{"formula": "hydroxylated monoclinic HfO2(001), with 7.6 bridging OH per nm²", "case": "C atom (bonded to H and 2 C) of intact adsorbed acetylacetone (enol), coverage 0.95 per nm²", "xc": "r²SCAN+rVV10", "remark": "at best metastable, as a reacted form is lower", "bond length d(C-H) [Å]": 1.08, "lower end of the C–C bond-length range [Å]": 1.38, "length of the longest carbon–carbon bond [Å]": 1.42, "height h above the top non-H atom of the adsorbate-free slab [Å]": 3.1}
{"formula": "Si(100)-(2×1):F with F–Si–Si–F dimers", "case": "C atom (bonded to 3 H and Al; C-Al 1.95 Å) of intact adsorbed AlMe3, coverage 0.85 × 10¹⁴ cm⁻²", "xc": "r²SCAN+rVV10", "remark": "at best metastable, as a reacted form is lower", "bond length d(C-H) [Å]": 1.09, "height h above the top non-H atom of the adsorbate-free slab [Å]": 3.0}
{"formula": "α-Al₂O₃(1-102) after hydroxylation, with 4.1 OH/nm² in terminal and 4.1 OH/nm² in bridging positions", "case": "C atom (bonded to 3 H and C) of intact adsorbed acetic acid, coverage 0.82 × 10¹⁴ cm⁻²", "xc": "r²SCAN+rVV10", "remark": "a bond of the surface opens", "bond length d(C-H) [Å]": 1.09, "C–C bond length [Å]": 1.52, "height h above the top non-H atom of the adsorbate-free slab [Å]": 1.1}
{"formula": "α-cristobalite SiO₂(101) surface with 4.9 OCH₃ groups per nm²", "case": "surface C atom (bonded to 3 H, and to S of the adsorbate; 0.8 Å above the adsorbate-free surface's top heavy atom) beside reacted EtSH (split into C3H8S (with CH3 from the slab, with no bond to the surface) and H (on O)), coverage 0.61 × 10¹⁴ cm⁻²", "xc": "r²SCAN+rVV10", "remark": "other products may be lower", "bond length d(C-H) [Å]": 1.09, "r(C_surf–S_ads) [Å]": 1.80}
{"formula": "pristine Cu(111)", "case": "C atom (bonded to 3 H and C; C-C 1.52 Å; one of 2 alike) of intact adsorbed Ti(OiPr)4, coverage 0.67 × 10¹⁴ cm⁻²", "xc": "r²SCAN+rVV10", "bond length d(C-H) [Å]": 1.09, "height h above the top non-H atom of the adsorbate-free slab [Å]": 6.8}